Compound, Space group, Case, Method, Remark, Result
monoclinic Ta5Ti, "C2/m, No. 12", -, RPA@r2SCAN, -, formation energy from the elements 0.05 eV per atom
tetragonal AgGa2LaZn, "I-4m2, No. 119", -, PBEsol, -, density of states N(E) averaged over approximately EF ± 0.2 eV 0.380 states/eV per atom; G_VRH 45.60 GPa; E_VRH 116.2 GPa; elastic stiffness coefficient c11 149.8 GPa; elastic stiffness coefficient c12 37.12 GPa; elastic stiffness coefficient c13 67.27 GPa
K2SnBr4, C2/m, -, GW (G0W0 from PBEsol), -, calculated lowest direct bandgap 4.001 eV
Ca3Ag, P-6m2, on the lattice of Ca3Mg, r²SCAN, -, density of states N(E) averaged over approximately EF ± 0.2 eV 0.869 states/eV per atom; average electron speed at the Fermi level 4.173 10⁵ m/s; orientationally averaged unscreened plasma frequency 3.992 eV; in-plane Drude plasma frequency 3.513 eV; Drude ħω_p (c-axis component) 4.809 eV; (ρλ)_avg over directions 17.64 10⁻¹⁶ Ω m²
tetragonal Be4CsP3, "P4/mmm, No. 123", uniaxial strain ∥ [100]: +1%, PBEsol, doubtful, mean electronic dielectric constant ε∞ 8.731; orientationally averaged refractive index in the long-wavelength limit 2.955
orthorhombic BiGa2In2P3, "Cmm2, No. 35", -, MS1, -, volume 25.8 Å³/atom
Sr4As2BrI, R-3m, -, PBEsol, -, volume 33.3 Å³/atom
Mg2Zn3S2Te3, R3m, -, r2SCAN+rVV10, -, hole effective mass mh* harmonically averaged over directions 0.325 m_e